We ran rev-vdW-DF2 on Re(W) in WZrS₃Se (P3m1, No. 156) (1 in every 4 substituted) and found that its ΔE_sub is 1.33 eV.